Q: What does HSE give for Sr3Li2AuSn3 (R32) (remark: doubtful: the cell and its end members may not have kept one structure)?
A: The formation energy referenced to the P-6m2 phases of SrLiSn and SrAuSn is 10.64 meV atom⁻¹.